Task: estimate the BEEF-vdW result for Ag1 Cu1 Ir2 Ni12 [#65] (remark: doubtful: it includes the strain energy of another functional's geometry).
Answer: mixing energy relative to IrNi6Cu and IrNi6Ag in the Fmmm structure 4.060 meV per atom